First-principles data

[r²SCAN+rVV10] hydrogen-terminated Si(110) surface, neutral Te atom on Si's site, 1.25 nm² surface cell (remark: includes a rearrangement of the surface): mean Te–host bond length with Te one atomic layer below the topmost layer = 2.60 angstrom